DFT results

* monoclinic AlMgKP₂ (No. 12): LAK ρ_calc 2.13 g cm⁻³
* CoFeO2(OH)2 (P-1): r²SCAN ρ_calc 5.02 g cm⁻³, E_hull (compound itself excluded from the hull) 61 meV per atom, atomization energy per atom 4.46 eV atom⁻¹